We ran LDA on GeSnC (P3m1) and found that its formation energy from the elements is 1.59 eV/atom.

We ran r²SCAN on Ta6WSi7 (C2/m) and found that its formation energy from the elements is -0.08 eV/atom.